When a neutral Pd-on-V antisite in VPd5Au2 [I4/mmm] (32-atom cell) is calculated with PBEsol (remark: doubtful: it relaxed to a cell whose proportions differ from the given one's by over 8%), the density of states within about 0.4 eV of the Fermi level is 0.903 states/eV per atom.
We ran r2SCAN on a Ba-for-K substitution (Ba_K) in cubic perovskite FeKF3 (on 1 of 8 sublattice sites) (remark: doubtful: the cells may be in different spin or electronic states, so their differences needn't come from the stated change) and found that its substitution energy is -2.48 eV.
When AlGa4N2P3 [#160] is calculated with r2SCAN, the energy of formation is -0.38 eV/atom.
We ran LAK on KBr3 [#166] (remark: doubtful: it includes the strain energy of another functional's geometry) and found that its energy of formation is -1.13 eV/atom.
We ran HSE06 on a neutral Hf-on-As antisite (next to 2 Hf, 4 Pd and 2 Ti) in Hf2TiPd4As4 [P1] (33-atom cell) and found that its calculated gap between filled and empty levels is 0.000 eV.
We ran HSE06+D3(BJ) on a neutral vacancy on the I sublattice (V_I) in CdCa2I6 [#162] (cell size N_atoms = 27) and found that its calculated widest gap near the Fermi level is 2.307 eV and its calculated gap between filled and empty levels is 0.000 eV.
We ran r2SCAN+rVV10 on a Ni-for-Ru substitution (Ni_Ru) (next to 3 La and 6 Mg) in RuLaMg [#157] (on 1 of 9 sublattice sites) and found that its substitution energy is -0.66 eV.
We ran PBEsol on the (100) facet of Ga2RuCa [#62] (7.3 Å thin film) and found that its work function is 4.09 eV.
We ran PBEsol on Sn2Pb4ZnMgSe4S4 [#6] and found that its density is 6.775 g/cm³, its mean distance to the nearest neighbour is 2.703 Å, its lattice constant a is 7.154 Å, its lattice constant b is 4.094 Å, its lattice constant c is 13.67 Å and its β of the conventional cell is 101.5 °.
When the (100) facet of VCuK2Se4 [#70] (6.9 Å thin film) is calculated with r2SCAN (remark: doubtful: the run may have ended in a false, metastable or unconverged electronic or spin state), the largest spin moment on one atom is 2.123 μB.
We ran r2SCAN on Bi2Pb4IBr [#10] and found that its density of states within about 0.4 eV of the Fermi level is 0.057 states/eV per atom and its energy of mixing from Pb2BiI and Pb2BiBr in the R-3m structure is 5.019 meV/atom.
We ran HSE06 on the (10-11) facet of Al6Cu7 [#166] (4.1 Å thin film) and found that its calculated band gap is 0.00 eV.
We ran r2SCAN on the (010) surface of RuPdO4 [Cmmm] (9.5 Å film) and found that its mean distance to the nearest neighbour is 1.948 Å, its distance between the film's outermost nuclei is 8.794 Å and its shortest distance between two atoms is 1.895 Å.
When the (11-20) facet of AlZr6O [#148] (8.4 Å thin film) is calculated with r2SCAN+SOC (remark: doubtful: it includes the strain energy of another functional's geometry), the surface energy is 2.03 J/m2.
We ran BEEF-vdW on a neutral N interstitial defect (N_i) in GaRh2Hf [#123] (vs. pure elements, 32 atoms/cell) (remark: doubtful: it includes the strain energy of another functional's geometry) and found that its defect formation energy is 0.84 eV.
When the (11-20) facet of WNbTa2C2 [#156] (6.2 Å thin film) is calculated with r2SCAN+SOC, the density of states within about 0.2 eV of the Fermi level is 0.682 states/eV per atom.
When a neutral vacancy on the Co sublattice (V_Co) (site 2 of 2) in Co3C2Se2O10 [#12] (vs. pure elements, 34 atoms/cell) is calculated with r2SCAN+rVV10, the defect formation energy is 3.75 eV.
We ran PBEsol on the (100) facet of Al2GaIn3N6 [#5] (14.9 Å thin film) and found that its electron affinity is 4.49 eV.
We ran r2SCAN+rVV10 on a Fe-for-Mo substitution (Fe_Mo) (site 1 of 3) in ordered MoS0.5Te1.5 [#187] (on 1 of 12 sublattice sites) (remark: doubtful: the moment doesn't fit the electron count, so bands are partly filled on this k-mesh) and found that its net spin moment of the cell is 2.131 μB and its largest spin moment on one atom is 3.592 μB.
When ZrCd3 [Pm-3m] is calculated with r2SCAN, the lattice constant a is 4.387 Å.
We ran rVV10 on VHfS4 [#164] and found that its lattice constant a is 3.515 Å and its lattice constant c is 22.83 Å.
We ran HSE06 on a Cd-for-Ag substitution (Cd_Ag) (5-fold site) in Ag2HPO4 [#151] (on 1 of 6 sublattice sites) and found that its calculated widest gap near the Fermi level is 1.546 eV and its calculated gap between filled and empty levels is 0.000 eV.
When a Pb-for-Ga substitution (Pb_Ga) in GaHf5 [#65] (on 1 of 6 sublattice sites) is calculated with r2SCAN+SOC (remark: doubtful: it includes the strain energy of another functional's geometry), the substitution energy is 0.65 eV.
When a neutral Pb vacancy (site 2 of 4) in Pb7SnSe8 [P-1] (32-atom cell, from the pure elements) is calculated with HSE06, the defect formation energy is 1.53 eV.
When a neutral vacancy on the P sublattice (V_P) in ordered ScP0.5As0.5 [#166] (cell size N_atoms = 28) is calculated with PBEsol, the density of states within about 0.4 eV of the Fermi level is 0.260 states/eV per atom.
When Al [#139] is calculated with r2SCAN, the density of states within about 0.2 eV of the Fermi level is 0.370 states/eV per atom and the mean Fermi velocity is 15.20 10⁵ m/s.
We ran HSE06 on Pt2Fe2Zr4SbAs3 [#5] and found that its volume is 18.3 Å³/atom.
We ran PBEsol on Nb4Sr5O15 [#164] and found that its energy of formation is -3.05 eV/atom.
When Rh5Ta4 [#139] is calculated with PBEsol (remark: without LO-TO splitting), the top optical phonon is 222 cm-1.
When a Sb-for-Se substitution (Sb_Se) (site 4 of 7) in Sn2Pb6Se7Te [#6] (on 1 of 14 sublattice sites) is calculated with r2SCAN, the calculated widest gap near the Fermi level is 0.405 eV and the calculated gap between filled and empty levels is 0.000 eV.
When Rh2YAs2 [#129] is calculated with PBEsol, the bulk modulus is 158 GPa.
We ran r2SCAN on an In-for-Pb substitution (In_Pb) (site 2 of 4) in ordered PbS0.125Te0.875 [#2] (on 1 of 16 sublattice sites) and found that its substitution energy is 0.53 eV.